Simulation summary

According to r2SCAN meta-GGA, Si6C3Sn2Ge in Fmm2 has a calculated density of 3.992 g/cm³, a ⟨d_NN⟩ of 1.983 Å, a unit cell dimension a of 8.925 Å, a lattice parameter b of 10.86 Å, a c of 8.831 Å and an average distance d_avg from Sn to the 2 nearest atoms of 2.232 Å.